Simulation summary

Crystal & Space group & System & Theory & Remark & Result \\
\hline
an O vacancy near the interface of Al2O3 on Si(001) & - & 3.8 Å into the amorphous Al2O3 from interface 2, the lower (001) face of Si against Al2O3, at a site bonded to 3 Al & HISS & one site in one model; a metastable level in HSE06; includes a wider rearrangement of the stack; not converged with the cell's size; an unsure charge correction; a lower structure may be missing; the same calculation in HSE06 missed its lab check & (+2/+1) charge transition level above the Si VBM 0.99 eV \\
unsupported 6-cation-layer HfO2 (010) slab cleaved from the monoclinic P21/c phase & - & H2O uptake: 1 per 26 Å² per face & one-shot HSE06 on r²SCAN+rVV10 orbitals and geometries & not checked against measurements; sensitive to the arrangement of H; the k-mesh can miss a band edge & ionisation potential referenced to the higher of the two faces' vacuum levels 7.89 eV; surface ionization potential on the side where the vacuum level lies lower 7.60 eV; electron affinity χ on the side with the higher vacuum level 1.92 eV; electron affinity of the surface with the lower vacuum level 1.62 eV; computed electronic band gap (counting any surface states) 5.97 eV \\
aqueous species GeH2(OH)–GeH3 & - & starting species, no attack yet on the dash-marked bond & B3LYP-D4/C-PCM & - & Ge-Ge bond distance (bond to the leaving group) 2.438 Å \\
initially unpassivated copper (110) surface with fluorine adsorbed to an areal density of 2.8 atoms/nm² & - & reaction F(g) → F(surface), A = 0.72 nm² per surface cell & rev-vdW-DF2//r²SCAN+rVV10 & r2SCAN+rVV10 missed its lab check & integral reaction energy at this coverage, averaged from zero coverage -4.31 eV \\
wurtzite AlN with Be on 4.17% of the cation sites and Sn on 4.17% of the cation sites & - & stress-free, one quasi-random Al44Be2Sn2N48 cell & r²SCAN+rVV10 & the same calculation in HSE06 missed its lab check & computed electronic band gap (counting any defect levels) 3.97 eV \\
non-crystalline In–Ga–Zn oxide with [In]:[Ga]:[Zn] = 1:3:2 & - & Zn atom (neighbours O at 2.00, 2.00, 2.04, 2.13 and 2.31 Å; nearest metal Ga at 2.92 Å), quenched sample no. 1, free of defects & DFT-r2SCAN & not checked against measurements; a learned potential made the glass & initial-state Zn 1s binding energy relative to the average for zinc in the defect-free film -0.06 eV \\
Y-for-Mo substitution in a freestanding 2H-phase MoS2 monolayer & - & - & DFT-HSE06 & such values missed their lab check & (1+/0) charge transition level above the VBM -0.03 eV; (1+/0) charge transition level below the CBM 2.25 eV; charge-state transition energy E(+1/0) on the absolute vacuum scale -6.41 eV; (0/1−) charge transition level above the VBM 1.01 eV; (0/1−) charge transition level below the CBM 1.21 eV; charge-state transition energy E(0/-1) on the absolute vacuum scale -5.36 eV \\
zinc blende gallium arsenide & No. 216 & Bi incorporated on the As sublattice, charge state q = 0 & DFT-HSE06 & - & isotropic on-site force constant of Bi 11.5 eV/Å² \\
gas-phase reaction MoO(OiPr)4 → Mo(O)H(OiPr)3 + Me2CO & - & - & ωB97M(2)//ωB97M-V & not checked against measurements & HTS − H_reactants at 298 K, single step 159.3 kJ mol⁻¹ \\
additional gallium atom in an a-C:H matrix with 36 atomic percent hydrogen & - & most stable site in each amorphous cell, cell-averaged & PBEsol on r²SCAN geometries & not checked against measurements; the glass is a bond-switching model; charge or spin leaves the guest in some cells & (1+/0) charge transition level above the VBM 0.57 eV \\
Se interstitial inside the layer of free-standing monolayer 2H-MoSe2 & - & - & dielectric-dependent range-separated hybrid r²SCAN & the same atoms are lower as another defect; such values missed their lab check & (0/1−) charge transition level above the VBM 2.04 eV; (0/1−) charge transition level below the CBM 0.40 eV; charge-state transition energy E(0/-1) on the absolute vacuum scale -3.95 eV \\
InGaZnO4 (amorphous, low density, 4.75 g/cm³) & - & Zn atom (bonded to 4 O; 3.54 Å from the defect) at interstitial H (charge +1; as a hydroxyl; nearest metals Ga at 2.4 Å, In at 2.7 Å, Ga at 3.3 Å, Zn at 3.5 Å and Ga at 3.7 Å) & HSE06 on r²SCAN geometries & such values missed their lab check; a learned potential made the glass & ⁶⁷Zn NMR quadrupolar coupling parameter C_Q 30.8 MHz \\
aqueous cleavage of the Si-H bond of Si(SiH3)(NH2)(OH)-H (a cluster model of silicon with nitrogen) by HF2⁻ & - & extra explicit waters: 3, etchant: 1 M, mechanism: associative, path: alternative to the lowest found & LC-ωPBE-D3(BJ)/SMD//B3LYP-D4 & this method missed its lab check & effective activation Gibbs energy at 25 °C (maximum rise above the lowest preceding minimum, reactants included) 78.0 kJ mol⁻¹ \\
C2H5* dissociation to CH3CH* + H* at the (110) surface of molybdenum & - & - & RPBE//rev-vdW-DF2 & not checked against measurements & energy change of the surface reaction, each species adsorbed on its own -0.28 eV \\
aqueous reaction of water with the SiO2 model cluster Si(OH)3-OSiH3 that breaks the Si–O bond & - & alternative associative route rather than the lowest found, in neat water with 2 additional explicit waters & DLPNO-CCSD(T)/CBS//B3LYP-D4 plus ωB97M-V/SMD solvation & this method missed its lab check & effective activation Gibbs energy at 25 °C (maximum rise above the lowest preceding minimum, reactants included) 109.0 kJ mol⁻¹ \\
CH2CCH2 + O → CH2CCH + OH reaction with all species adsorbed on Ru(10-11) & - & - & rev-vdW-DF2 & not checked against measurements & energy change of the surface reaction, each species adsorbed on its own 0.08 eV \\
Ir & Fm-3m & free-standing 0.65 nm diameter [100] nanowire, 9 atoms per repeat, 300 K, current along the wire & RPBE on rescaled r²SCAN geometries & not checked against measurements; functionals differ widely on its moments; its moments gain little, and may vanish with more k-points & G_ball 3.51 G₀; Sharvin conductance per unit area 0.799 ×10¹⁵ S/m²; ballistic conductance per unit area relative to bulk 0.398; conductivity ratio σ/σ_bulk assuming equal, constant relaxation times 0.141; percentage of ballistic conductance carried by majority-spin electrons 48 % \\
Zn/Ti co-substituted GaN in the layered hexagonal phase, kept flat, with cation-site fractions of 12.5% and 12.5%, respectively & - & relaxed lattice parameters and positions (zero stress), one Ga36Zn6Ti6N48 SQS, no configurational averaging & DFT-r2SCAN & not checked against measurements & lattice constant a 3.332 Å; lattice parameter c 4.684 Å \\
alpha-germanium & - & N–P complex (N_Ge–P_Ge), at the measured lattice, charge 0, C3v symmetry, local vibrational mode: the 2nd highest of 3, 2-fold degenerate & DFT-HSE06 & - & harmonic mode frequency ω (64-site supercell, Brillouin zone sampled at one point) 361 1/cm \\
a single Si adatom on Si(111), with one H on each top Si atom & - & - & r²SCAN+rVV10 in VASP & this method missed its lab check on barriers; it has partly or wholly broken a bond of the surface & adatom migration barrier for hopping in the most favourable direction 1.233 eV \\
B-niobium pentoxide & No. 15 & Al incorporated on the Nb sublattice & DFT-r2SCAN & - & no. of unpaired electrons for defect charge 0 0.0; no. of unpaired electrons for defect charge -1 1; no. of unpaired electrons for defect charge -2 0.0; local magnetic moment on the Al atom in charge state -1, within its PAW sphere -0.01 μ_B \\
one O2 molecule on free-standing graphene with a six-atom hole (one ring) whose 6 rim atoms are replaced by O & - & - & r²SCAN+rVV10 & - & ZPE correction to the energy of the transition state for passing through, relative to the free gas 0.034 eV \\
CuAl & C2/m & Co on Cu's site, the 4i Cu site whose nearest neighbor is Al at 2.38 Å, cell with β = 125° & LAK + defect scattering theory & not checked against measurements & orientationally averaged specific residual resistivity (dilute limit) 5.10 μΩ cm per at.% \\
gaseous bis(pentamethylcyclopentadienyl)strontium (Sr(C5Me5)2) & - & C atom (bonded to 3 H and C; one of 10 alike), isolated molecule & r²SCAN on r²SCAN+rVV10 geometries & - & ground-state QTAIM charge of C -0.01 e; Bader charge on C in the core-hole state, including the charge of the hole -1.12 e; range (max − min) of C 1s shifts over like atoms in the initial-state approximation 0.24 eV \\